Calculated properties

## cubic AlAs, (1 1 0)-oriented surface, d<sub>slab</sub> = 12.1 Å
DFT-PBEsol results
E<sub>vac</sub> − E<sub>CBM</sub>: 4.45 eV
lab value: AlAs (zincblende, F-43m): electron affinity = 3.5 eV (298 K)